formula & system & functional & remark & mean energy of the second-lowest Ta d level in the conduction band (above the valence band edge) [eV] & bottom of the second-lowest Ta d level in the conduction band (above the valence band edge) [eV] & top of the second-lowest Ta d level in the conduction band (above the valence band edge) [eV] & filling of the second-lowest Ta d level in the conduction band [%] & share on Ta of the second-lowest Ta d level in the conduction band [%] \\
\hline
R3m InGaZnO4 with 11.1% of the In atoms replaced by Ta (1.4×10²¹ cm⁻³) & Ga and Zn ordered into separate layers, periodic impurities in the neutral charge state, lattice vectors from r2SCAN before doping, SOC off & LAK on r2SCAN geometries & not checked against measurements; its carriers are neither clearly free nor bound & 3.94 & 3.78 & 4.41 & 0.0 & 61 \\
R3m InGaZnO4 with 11.1% of the Ga atoms replaced by Ta (1.4×10²¹ cm⁻³) & Ga and Zn ordered into separate layers, periodic impurities in the neutral charge state, lattice vectors from r2SCAN before doping, SOC off & TASK on r2SCAN geometries & not checked against measurements & 4.56 & 4.51 & 4.74 & 0.0 & 70 \\
In2O3 (Ia-3) doped with tantalum to 9.5×10²⁰ cm⁻³ (3.12% of the indium sites) & ordered neutral dopants, site CN = 6 (O neighbors), undoped-host lattice (r2SCAN), site sym. 2, w/o SOC & DFT-r2SCAN & not checked against measurements; another form is close in energy, and other methods may prefer it & 4.90 & 4.69 & 5.18 & 0.0 & 39 \\
Ta-substituted In2O3 (Ia-3, 6.25% of the In sublattice, dopant concentration 1.9×10²¹ cm⁻³) & ordered neutral dopants, site CN = 6 (O neighbors), undoped-host lattice (r2SCAN), site sym. 2, w/o SOC & HSE06 on r2SCAN geometries & not checked against measurements; another form is close in energy, and other methods may prefer it & 5.72 & 5.51 & 6.16 & 0.0 & 55 \\